| Crystal | Symmetry | Theory | Remark | Energy of mixing from ScV3Ru4 and ScTa3Ru4 in the P4/mmm structure [meV/atom] |
|---|---|---|---|---|
| Sc2Ta5VRu8 | I4/mmm, No. 139 | DFT-HSE06 | doubtful: it includes the strain energy of another functional's geometry | -79.97 |